| compound | system | functional | remark | result |
|---|---|---|---|---|
| amorphous InGaZnO_x (In/Ga/Zn molar ratio 1/4/1) | Ga atom (bonded to 4 O at 1.80 to 1.87 Å) (the higher in coupling of 2 such), quenched, defect-free, sample ID 6 | LAK on r2SCAN geometries | such values missed their lab check; a learned potential made the glass | quadrupole coupling C_Q of ⁷¹Ga 18.1 MHz |
| amorphous In-Ga oxide (In:Ga = 1:5) | Ga atom (bonded to 5 O; to 4 O without the defect; 2.58 Å from the defect) at interstitial H (charge -1; as a hydroxyl; nearest metals Ga at 2.5 Å, Ga at 2.5 Å, Ga at 2.6 Å, Ga at 2.6 Å and Ga at 2.9 Å) | LAK on r2SCAN geometries | such values missed their lab check; a learned potential made the glass; metals trap two of the electrons, and in HSE06 such forms are almost never as stable as charge +1; includes a lasting rearrangement of the glass | quadrupole coupling C_Q of ⁷¹Ga -16.5 MHz |
| amorphous InGaZnO_x (In/Ga/Zn molar ratio 1/3/2) | Ga atom (bonded to 4 O; 3.35 Å from the defect) at interstitial H (charge +1; as a hydroxyl; nearest metals Ga at 2.3 Å, Zn at 2.4 Å, Zn at 2.4 Å, Ga at 2.7 Å and Zn at 2.7 Å) | r2SCAN | such values missed their lab check; a learned potential made the glass | quadrupole coupling C_Q of ⁷¹Ga 13.6 MHz; field-gradient asymmetry η 0.54 |
| amorphous gallium zinc oxide with an atomic Ga:Zn ratio of 2:1 | Ga atom (bonded to 4 O; 2.39 Å from the defect) at interstitial H (charge -1; as a hydroxyl; nearest metals Zn at 2.3 Å, Ga at 2.4 Å, Ga at 2.5 Å, Zn at 2.6 Å and Ga at 3.3 Å) | r2SCAN | such values missed their lab check; a learned potential made the glass; it may ionize in a larger cell; metals trap two of the electrons | quadrupole coupling C_Q of ⁷¹Ga -11.6 MHz; field-gradient asymmetry η 0.88 |
| a-Ga<sub>2</sub>O<sub>3</sub> | Ga atom (bonded to 4 O; 3.15 Å from the defect) at an O vacancy (charge +2; the missing O was bonded to 2 Ga; nearest metals Ga at 2.5 Å, Ga at 2.9 Å, Ga at 3.2 Å, Ga at 3.4 Å and Ga at 3.6 Å) | r2SCAN | such values missed their lab check; a learned potential made the glass; includes a lasting rearrangement of the glass | quadrupole coupling C_Q of ⁷¹Ga 24.8 MHz; field-gradient asymmetry η 0.84 |
| amorphous gallium zinc oxide with an atomic Ga:Zn ratio of 1:1 | Ga atom (bonded to 4 O; 3.20 Å from the defect) at interstitial H (charge -1; as H on metal; nearest metals Zn at 1.7 Å, Zn at 1.7 Å, Ga at 3.1 Å, Ga at 3.2 Å and Ga at 3.4 Å) | HSE06 on r2SCAN geometries | such values missed their lab check; a learned potential made the glass; usually not the lowest form at this charge | quadrupole coupling C_Q of ⁷¹Ga 34.6 MHz |
| amorphous gallium zinc oxide with an atomic Ga:Zn ratio of 5:1 | Ga atom (bonded to 4 O; 3.19 Å from the defect) at an O vacancy with one H 4.0 Å away (charge +1; as H on metal; the missing O was bonded to 3 Ga; the metals nearest to the vacant site are Ga at 1.7 Å, Ga at 2.1 Å, Ga at 2.4 Å, Ga at 3.0 Å and Ga at 3.4 Å) | LAK on r2SCAN geometries | such values missed their lab check; a learned potential made the glass; includes a lasting rearrangement of the glass | quadrupole coupling C_Q of ⁷¹Ga -22.3 MHz |
| amorphous indium gallium oxide with an atomic In:Ga ratio of 3:1 | Ga atom (bonded to 5 O at 1.87 to 2.07 Å), quenched, defect-free, sample ID 5 | r2SCAN with semicore states | such values missed their lab check; a learned potential made the glass | quadrupole coupling C_Q of ⁷¹Ga -26.8 MHz |
| amorphous In-Ga-Zn oxide (In:Ga:Zn = 2:1:3) | Ga atom (bonded to 4 O at 1.84 to 1.91 Å), defect-free, quenched sample 7 | r2SCAN with semicore states | such values missed their lab check; a learned potential made the glass | quadrupole coupling C_Q of ⁷¹Ga 14.9 MHz |
| amorphous gallium zinc oxide with an atomic Ga:Zn ratio of 1:2 | Ga atom (bonded to 4 O; 2.17 Å from the defect) at an O vacancy (charge +2; the missing O was bonded to 1 Ga and 2 Zn; nearest metals Zn at 1.9 Å, Ga at 2.2 Å, Zn at 2.6 Å, Ga at 3.2 Å and Ga at 3.9 Å) | r2SCAN | such values missed their lab check; a learned potential made the glass; includes a lasting rearrangement of the glass | quadrupole coupling C_Q of ⁷¹Ga 21.9 MHz; field-gradient asymmetry η 0.53 |
| amorphous In-Ga-Zn oxide (In:Ga:Zn = 3:2:1) | Ga atom (bonded to 4 O; 3.84 Å from the defect) at an O vacancy (charge +2; the missing O was bonded to 1 In, 1 Ga and 2 Zn; nearest metals In at 2.2 Å, Zn at 2.3 Å, Ga at 2.5 Å, Zn at 2.6 Å and In at 3.6 Å) | HSE06 on r2SCAN geometries | such values missed their lab check; a learned potential made the glass; includes a lasting rearrangement of the glass | quadrupole coupling C_Q of ⁷¹Ga 17.3 MHz |
| amorphous indium gallium oxide with an atomic In:Ga ratio of 1:1 | Ga atom (bonded to 4 O at 1.83 to 1.89 Å) (the higher in coupling of 2 such), quenched, defect-free, sample ID 8 | r2SCAN with semicore states | such values missed their lab check; a learned potential made the glass | quadrupole coupling C_Q of ⁷¹Ga -15.9 MHz |